Q: What does HSE06 hybrid DFT give for V_O in amorphous In-Ga-Zn-O (In:Ga:Zn = 1:2:1 at. ratio) (171-atom sample no. 3, Fermi level at the conduction band minimum, against ½O2) (remark: a learned potential made the glass; not checked against measurements; corrected for the glass's own relaxation)?
A: The minimum formation energy among the sites for charge +2 is 2.52 eV.

Task: estimate the HSE06 (relaxed in HSE06) result for interstitial H in amorphous InGaZnO4 of low density (5.53 g/cm³) (168-atom sample no. 5, Fermi level at the conduction band minimum, against ½H2) (remark: a learned potential made the glass; not checked against measurements; includes a lasting rearrangement of the glass).
Answer: formation energy of a hydroxyl with two nearby trapped electrons at the most stable site in charge state -1 -0.52 eV

Task: estimate the HSE06 hybrid DFT result for interstitial H in non-crystalline In₂O₃ (180-atom sample no. 7, Fermi level at the conduction band minimum, against ½H2) (remark: a learned potential made the glass; not checked against measurements; corrected for the glass's own relaxation).
Answer: minimum formation energy among the sites for charge +1 -1.32 eV

Task: estimate the HSE06 hybrid DFT result for oxygen vacancy in amorphous gallium–zinc oxide (Ga:Zn atomic ratio 1:5) (150-atom sample no. 6, Fermi level at the conduction band minimum, against ½O2) (remark: a learned potential made the glass; not checked against measurements).
Answer: minimum formation energy among the sites for charge 0 2.72 eV

Task: estimate the r2SCAN meta-GGA result for hydrogen interstitial defect in a-In-Zn-O, In/Zn = 1/5 (mean over samples, Fermi level at the conduction band minimum, against ½H2) (remark: a learned potential made the glass; not checked against measurements).
Answer: minimum formation energy among the sites for charge +1 -1.29 eV and formation energy at the most stable site in charge state -1 (hydride only at charge -1) 0.89 eV

Task: estimate the r2SCAN meta-GGA result for oxygen vacancy in amorphous indium–gallium oxide (In:Ga atomic ratio 1:1) (180-atom sample no. 1, Fermi level at the conduction band minimum, against ½O2) (remark: a learned potential made the glass; not checked against measurements; corrected for the glass's own relaxation).
Answer: minimum formation energy among the sites for charge +2 1.56 eV

Task: estimate the HISS result for V_O in amorphous In-Ga-Zn-O (In:Ga:Zn = 2:1:1 at. ratio) (171-atom sample no. 6, Fermi level at the conduction band minimum, against ½O2) (remark: a learned potential made the glass; not checked against measurements).
Answer: minimum formation energy among the sites for charge +2 2.83 eV and minimum formation energy among the sites for charge 0 2.95 eV

Task: estimate the HSE06 (relaxed in HSE06) result for oxygen vacancy in amorphous indium–zinc oxide (In:Zn atomic ratio 2:1) (168-atom sample no. 6, Fermi level at the conduction band minimum, against ½O2) (remark: a learned potential made the glass; not checked against measurements).
Answer: minimum formation energy among the sites for charge +2 1.64 eV and minimum formation energy among the sites for charge 0 2.28 eV

Q: What does HSE06 (relaxed in HSE06) give for hydrogen interstitial defect in a-In-Ga-O, In/Ga = 1/2 (180-atom sample no. 3, Fermi level at the conduction band minimum, against ½H2) (remark: a learned potential made the glass; not checked against measurements)?
A: The minimum formation energy among the sites for charge +1 is -0.71 eV, the formation energy at the most stable site in charge state -1 (hydride only at charge -1) is 0.67 eV and the formation energy of a hydroxyl with two nearby trapped electrons at the most stable site in charge state -1 is 0.37 eV.

Task: estimate the DD-PBE0 result for interstitial H in amorphous In-Ga-Zn oxide (In:Ga:Zn = 4:1:1) (174-atom sample no. 7, Fermi level at the conduction band minimum, against ½H2) (remark: a learned potential made the glass; not checked against measurements).
Answer: formation energy at the most stable site in charge state -1 (hydride only at charge -1) 0.25 eV

Task: estimate the HSE06 hybrid DFT result for V_O in amorphous In-Ga-Zn-O (In:Ga:Zn = 1:4:1 at. ratio) (174-atom sample no. 6, Fermi level at the conduction band minimum, against ½O2) (remark: a learned potential made the glass; not checked against measurements).
Answer: minimum formation energy among the sites for charge +2 3.32 eV and minimum formation energy among the sites for charge 0 2.69 eV

Task: estimate the DD-PBE0 result for hydrogen interstitial defect in a-Ga-Zn-O, Ga/Zn = 2/1 (168-atom sample no. 2, Fermi level at the conduction band minimum, against ½H2) (remark: a learned potential made the glass; not checked against measurements; includes a lasting rearrangement of the glass).
Answer: formation energy of a hydroxyl with two nearby trapped electrons at the most stable site in charge state -1 -1.11 eV

Task: estimate the r2SCAN meta-GGA result for H interstitial in amorphous In-Ga-Zn-O (In:Ga:Zn = 2:1:3) (162-atom sample no. 1, Fermi level at the conduction band minimum, against ½H2) (remark: a learned potential made the glass; not checked against measurements; includes a lasting rearrangement of the glass).
Answer: formation energy of a hydroxyl with two nearby trapped electrons at the most stable site in charge state -1 0.89 eV

Task: estimate the DD-PBE0 result for interstitial H in amorphous In-Ga-Zn oxide (In:Ga:Zn = 1:3:2) (mean over samples, Fermi level at the conduction band minimum, against ½H2) (remark: a learned potential made the glass; not checked against measurements).
Answer: minimum formation energy among the sites for charge +1 -0.25 eV and formation energy at the most stable site in charge state -1 (hydride only at charge -1) -0.01 eV

Task: estimate the r2SCAN meta-GGA result for hydrogen interstitial defect in a-In-Zn-O, In/Zn = 1/3 (153-atom sample no. 7, Fermi level at the conduction band minimum, against ½H2) (remark: a learned potential made the glass; not checked against measurements).
Answer: minimum formation energy among the sites for charge +1 -1.56 eV and formation energy at the most stable site in charge state -1 (hydride only at charge -1) 1.11 eV

Q: What does HSE06 hybrid DFT give for H interstitial in amorphous In-Ga-Zn-O (In:Ga:Zn = 2:3:1) (174-atom sample no. 3, Fermi level at the conduction band minimum, against ½H2) (remark: a learned potential made the glass; not checked against measurements)?
A: The minimum formation energy among the sites for charge +1 is -0.78 eV and the formation energy at the most stable site in charge state -1 (hydride only at charge -1) is 0.56 eV.